DFT results

Compound; Space group; Case; Method; Surface formation energy [J/m²]
GaCo5Sc2B2; P4/mbm; (2 1 0) slab; r2SCAN; 2.56
AlAgSiSe4; I-4; (2 1 1) slab; r2SCAN+rVV10; 0.70